Computed values

Crystal & Symmetry & Case & Functional & Volume per atom [Å^3/atom] \\
\hline
Mg$_{2}$LaTaO$_{6}$ & #148 & uniaxial [11$\bar{2}$0] strain of +2% & PET-MAD-S 1.6 (machine-learned potential) & 13 \\